{"compound": "CoBe4Al", "space_group": "#216", "method": "r²SCAN", "mass per unit volume [g cm⁻³]": 3.87, "formation energy with respect to competing phases [meV per atom]": -139, "cohesive energy [eV per atom]": 4.25}
{"compound": "BiCrO3", "space_group": "I-42d", "method": "PBE+U", "mass per unit volume [g cm⁻³]": 7.89, "total DOS at the Fermi energy [per eV per atom]": 0.48, "measured": "BiCrO3 (perovskite, C2/c): density = 8.715 g/cm³ (from unit-cell volume)"}
{"compound": "Mn2Ni3P3", "space_group": "#139", "method": "r²SCAN+rVV10", "formation energy [eV per atom]": -0.57}
{"compound": "NiRe2O8", "space_group": "#12", "method": "r²SCAN+rVV10", "calculated electronic band gap [eV]": 2.65}